Computed values

Q: What does r²SCAN with semicore states give for an O atom (bonded to 3 Ga at 1.86 to 1.90 Å) in amorphous multicomponent oxide with In, Ga and Zn cations in a mole ratio of 2:3:1 (quenched, defect-free, sample ID 8) (remark: such values missed their lab check; a learned potential made the glass)?
A: The ¹⁷O NMR quadrupolar coupling parameter C_Q is 5.98 MHz.